With ωB97X-D3(BJ), we obtain for gaseous NbBr4 (name: niobium tetrabromide) a Nb-Br distance (center to ligand) of 2.400 Å, a smallest Br-Nb-Br angle of 107 degrees and a largest Br-Nb-Br angle of 115 degrees.
With ωB97X-D3(BJ), we obtain for the gas-phase insertion NbBr5 + SiCl2 → Nb(SiBrCl2)Br4 a Nb-Br distance (broken bond, in the product) of 2.97 Å, a Nb-Br Mayer bond order (broken bond, in the product) of 0.39, a Nb-Si distance (new bond in the product) of 2.56 Å, a Nb-Si Mayer bond order (new bond in the product) of 0.91, a Si-Br distance (new bond in the product) of 2.25 Å and a Si-Br Mayer bond order (new bond in the product) of 0.98.
Calculations on the transition state of the gas-phase silylation NbBr5 + SiH4 → Nb(SiH3)Br4 + HBr (singlet path) with ωB97X-D3(BJ) yield a Nb-Br distance (breaking bond) of 3.14 Å, a Nb-Br Mayer bond order (breaking bond) of 0.37, a H-Si distance (breaking bond) of 2.03 Å, a H-Si Mayer bond order (breaking bond) of 0.09, a Nb-Si distance (forming bond) of 2.65 Å and a Nb-Si Mayer bond order (forming bond) of 0.88.
With ωB97X-D3(BJ), we obtain for gas-phase ligand exchange between NbBr5 and BH3 to form NbHBr4 and BH2Br a Nb-Br distance (reacting bond in the first reactant) of 2.45 Å, a Nb-Br Mayer bond order (reacting bond in the first reactant) of 1.16, a Hirshfeld charge on the Nb in the first reactant of 0.61 e, a B-H distance (reacting bond in the second reactant) of 1.20 Å, a B-H Mayer bond order (reacting bond in the second reactant) of 0.98 and a Hirshfeld charge on the B in the second reactant of 0.18 e.